An In atom (neighbours O at 2.08, 2.19, 2.21, 2.22, 2.30 and 2.33 Å; nearest metal Ga at 2.96 Å; 6.39 Å from the defect) at an O vacancy holding one H (charge 0; as H on metal; the missing O was bonded to 1 In and 3 Zn; nearest metals Zn at 1.7 Å, Zn at 1.9 Å, Zn at 2.6 Å, In at 2.7 Å and Ga at 3.2 Å) in amorphous InGaZnO₄ (a-InGaZnO₄) was studied in HSE06 on r2SCAN geometries (remark: a learned potential made the glass; this form is never the stable one in HSE06), where its N_s↑ − N_s↓ in the atom's PAW sphere equals 0.001 electrons, its atomic p spin population (PAW sphere) equals 0.000 electrons and its d component of the site-projected spin magnetisation (PAW sphere) equals 0.000 electrons.